Simulation summary

- Pb₄CdS₂Se₃ (R3m, No. 160): r²SCANh computed min. direct gap 1.087 eV
- Ac₂SeTeBr₂ (P3̄m1, No. 164): HSE06 hybrid DFT atomic volume 31.5 Å³/atom
- Cs₄RbCuSb₂ (R3̄m, No. 166), +2% uniaxial strain along [1-100]: r2SCAN meta-GGA atomic volume 44.5 Å³/atom
- GaAl3N4 (Imm2): DFT (PBEsol) atomic volume 10.1 Å³/atom
- HfNbCoGe₂ (C2/m, No. 12), +1% biaxial strain in the (001) plane: r2SCAN meta-GGA density of states within about 0.2 eV of the Fermi energy 0.494 states/eV per atom, E(ε) − E(0) 2.866 meV/atom, ⟨σ∥⟩ (tension positive) 2.977 GPa
- Zr₂TiPtS₈ (P2/m, No. 10), +3.6% uniaxial strain along [010], other dimensions held: HSE06+D3 computed min. direct gap 1.477 eV, E(ε) − E(0) 11.99 meV/atom, uniaxial stress (tension positive) 5.094 GPa
- AgZnTe₂ (I4̄2d, No. 122), +3% uniaxial strain along [110]: PET-OMat-S (machine-learned potential) E(ε) − E(0) 2.528 meV/atom, uniaxial stress (tension positive) 0.858 GPa
- Pd₄In₃Sn₂Sb (P3m1, No. 156): SevenNet-l3i5 (machine-learned potential) E_f -0.41 eV atom⁻¹
- NbCo₃NiAg (R3m, No. 160): DFT (PBEsol) magnetic moment per atom 0.38 μB per atom
- monoclinic zirconium oxide: r2SCAN meta-GGA conduction-band effective mass 1.54 m₀
- C14H14Cl2N2OZn (P-1), at 1 GPa: r²SCAN+D3(BJ) (remark: doubtful) hole effective mass (harmonic mean over directions) 1.801 m₀
- MgCeNi₂P₂ (P3̄m1, No. 164): DFT-LDA E_f -0.96 eV atom⁻¹
- CaCoRh₄P₂ (Immm, No. 71): HSE06 hybrid DFT (remark: doubtful: it includes the strain energy of another functional's geometry) E_f -0.75 eV atom⁻¹
- TiCo4Cu3 (I4/mmm), at 9 GPa: PBEsol+DMFT largest screened d-shell local moment in the paramagnetic phase 0.755 Bohr magnetons, maximum short-time (τ = 0) d-shell moment 1.627 Bohr magnetons, mass enhancement factor 2.294
- Ca₂Au₄AgSn₃ (P4̄m2, No. 115): HSE06 hybrid DFT atomic volume 23.7 Å³/atom
- Ti4SnSiC2 (P-6m2), +1% uniaxial strain along [11-20], other dimensions held: DFT-LDA computed E_gap 0.00 eV